Q: What does DFT-HSE06 give for Se at the site of a nitrogen dangling bond with three Ga neighbours, near the interface of Si3N4 grown on the polar faces of Al0.25Ga0.75N (in the Al0.25Ga0.75N, 1.0 Å away from interface 2 with Si3N4, nitrogen face (000-1)) (remark: one site in one model; shallow levels aren't counted)?
A: The stable charge with the Fermi level at the VBM of Al0.25Ga0.75N is 2 e and the stable charge with the Fermi level at the CBM of Al0.25Ga0.75N is 0.00 e.